DFT results

## the reaction Rh(MeCp)* + H* → Rh* + MeCpH* on Rh(111), MeCpH: 1-methylcyclopentadiene
rev-vdW-DF2 results
remark: the saddle is only one stage's, and another may be higher; DFT didn't follow the whole path
r(Rh···C) of the scissile bond in the transition structure: 2.04 angstrom
C–H distance in the transition state, forming bond: 1.46 angstrom
abs(ν_imag) at the TS, rigid slab: 848 cm⁻¹
net QTAIM charge on the adsorbate in the transition state: -0.10 e
ZPE correction to the forward barrier: -0.09 eV